Task: estimate the r²SCAN+U result for InGaUCl6 [P-31c].
Answer: principal component of the electric field gradient at the indium site 0.94 ×10²¹ V/m², electric field gradient asymmetry η at the indium nucleus 0.00, unsigned quadrupole coupling constant (QCC) of In 17.6 MHz, maximum indium nuclear quadrupole resonance (NQR) frequency 2.94 MHz, principal component of the electric field gradient at the gallium site 0.76 ×10²¹ V/m² and electric field gradient asymmetry η at the gallium nucleus 0.00

Task: estimate the r²SCAN+rVV10 result for HfPSe [P4/nmm].
Answer: principal component of the electric field gradient at the hafnium site 4.06 ×10²¹ V/m², electric field gradient asymmetry η at the hafnium nucleus 0.00, unsigned quadrupole coupling constant (QCC) of Hf 331 MHz, maximum hafnium nuclear quadrupole resonance (NQR) frequency 70.8 MHz, principal component of the electric field gradient at the phosphorus site -8.39 ×10²¹ V/m² and electric field gradient asymmetry η at the phosphorus nucleus 0.00

Task: estimate the r²SCAN+U result for Ni2SeO3F2 [Pnma].
Answer: principal component of the electric field gradient at the nickel site -1.95 ×10²¹ V/m², electric field gradient asymmetry η at the nickel nucleus 0.26, unsigned quadrupole coupling constant (QCC) of Ni 7.63 MHz, maximum nickel nuclear quadrupole resonance (NQR) frequency 3.86 MHz, principal component of the electric field gradient at the selenium site -37.0 ×10²¹ V/m² and electric field gradient asymmetry η at the selenium nucleus 0.05

Q: What does r²SCAN give for InRh2La2 [P4/mbm]?
A: The principal component of the electric field gradient at the lanthanum site is -7.56 ×10²¹ V/m², the electric field gradient asymmetry η at the lanthanum nucleus is 0.76, the unsigned quadrupole coupling constant (QCC) of La is 37.7 MHz, the maximum lanthanum nuclear quadrupole resonance (NQR) frequency is 7.57 MHz, the principal component of the electric field gradient at the rhodium site is 9.34 ×10²¹ V/m² and the electric field gradient asymmetry η at the rhodium nucleus is 0.39.

Q: What does r²SCAN+U give for SrCaMnTiO6 [Pma2]?
A: The principal component of the electric field gradient at the strontium site is -2.55 ×10²¹ V/m², the electric field gradient asymmetry η at the strontium nucleus is 0.95, the unsigned quadrupole coupling constant (QCC) of Sr is 18.8 MHz, the maximum strontium nuclear quadrupole resonance (NQR) frequency is 2.89 MHz, the principal component of the electric field gradient at the calcium site is -1.66 ×10²¹ V/m² and the electric field gradient asymmetry η at the calcium nucleus is 0.29.

Task: estimate the r²SCAN+U result for LiGdCu2F8 [I422].
Answer: principal component of the electric field gradient at the lithium site 0.013 ×10²¹ V/m², electric field gradient asymmetry η at the lithium nucleus 0.00, unsigned quadrupole coupling constant (QCC) of Li 0.013 MHz, maximum lithium nuclear quadrupole resonance (NQR) frequency 0.006 MHz, principal component of the electric field gradient at the gadolinium site 9.33 ×10²¹ V/m² and electric field gradient asymmetry η at the gadolinium nucleus 0.00

Q: What does r²SCAN+rVV10 give for MnPS3 [P-31m]?
A: The principal component of the electric field gradient at the sulfur site is 17.6 ×10²¹ V/m², the electric field gradient asymmetry η at the sulfur nucleus is 0.08, the unsigned quadrupole coupling constant (QCC) of S is 29.5 MHz and the maximum sulfur nuclear quadrupole resonance (NQR) frequency is 14.8 MHz.

Q: What does r²SCAN give for argyrodite Li6O5PCl?
A: The principal component of the electric field gradient at the lithium site is 0.30 ×10²¹ V/m², the electric field gradient asymmetry η at the lithium nucleus is 0.80, the unsigned quadrupole coupling constant (QCC) of Li is 0.293 MHz, the maximum lithium nuclear quadrupole resonance (NQR) frequency is 0.161 MHz, the principal component of the electric field gradient at the phosphorus site is 0.00 ×10²¹ V/m² and the principal component of the electric field gradient at the chlorine site is 0.00 ×10²¹ V/m².